First-principles data

β-diarsenic tritelluride [R-3m, No. 166]; HSE06+D3; calculated smallest valence-to-conduction band gap at the same k-point: 0.423 eV; harmonic mean of the directional hole effective masses: 0.150 m_0 [observed: As2Te3 (C2/m): band gap 1.0 eV (298 K); As2Te3 (monoclinic, P21/c): hole mass 0.5 m_e (density-of-states)]
YAlGeO5 [Pbam], In substituting for Ge, 1 in 4; r2SCAN meta-GGA; lattice constant a: 7.317 angstrom; lattice parameter b: 8.425 angstrom; c: 5.665 angstrom; doped-site bond distance d_avg, averaged over the 5 nearest neighbours: 2.052 angstrom; lattice volume change on a per-atom basis: 3.114 %